First-principles data

When Ba2Zn4Si3GeO14 (Pm) is calculated with HSE06 (remark: doubtful: it includes the strain energy of another functional's geometry), the excess enthalpy over a mechanical mixture of Cmcm BaZn2Si2O7 and Cmcm BaZn2Ge2O7 is 1.465 meV atom⁻¹.
We ran PBEsol on BaZn2SiGeO7 (P21/m) and found that its excess enthalpy over a mechanical mixture of Cmcm BaZn2Si2O7 and Cmcm BaZn2Ge2O7 is 0.162 meV atom⁻¹.